Compound  Symmetry  Case  Functional  Remark  Result
ordered CuAlSe0.5Te1.5  C2, no. 5  substitutional I on the Te site (site 1 of 2), 8.33% I  HSE06 hybrid DFT  -  computed largest spacing between adjacent energy levels near the Fermi level 1.761 eV; computed E_LUMO − E_HOMO 0.000 eV
Au3CuSn4  P-3m1  neutral Au vacancy (site 4 of 4), 48-atom cell, from the pure elements  SOGGA11  doubtful: it includes the strain energy of another functional's geometry  formation energy E_f 0.4 eV
Fr2Te3  Cmc21, no. 36  (110) face, 20.8 Å film  HSE06 hybrid DFT  -  avg. NN distance rNN 3.216 Å; slab thickness d between the centres of the outermost atoms 20.51 Å; smallest interatomic separation 2.742 Å
InGa3Se3S  Pm  -  GW (G0W0@PBEsol)  -  computed VBM–CBM gap 1.7 eV
Sn2TeS6  P-31m, no. 162  2D form, 4 layers  HSE06+D3  -  avg. NN distance rNN 2.571 Å; thickness d from the bottommost to the topmost atom 21.36 Å; mean interlayer spacing ⟨d⟩ 6.140 Å
BaGeAs2  I-42d, no. 122  (110) face, 15.8 Å film  r2SCAN meta-GGA  -  surface energy σ 0.4 J/m2
ordered Ga0.875Al0.125Se0.75S0.25  P3m1, no. 156  -  HISS  -  computed largest spacing between adjacent energy levels near the Fermi level 2.082 eV; computed E_LUMO − E_HOMO 2.082 eV
Cd6SSe4Te  C2  -  DFT (PBEsol)  -  E_form -0.5 eV atom⁻¹